Task: estimate the ωB97X-D3(BJ) result for gaseous VHEt3 (name: triethylhydridovanadium).
Answer: Hirshfeld spin population on each ethyl ligand -0.01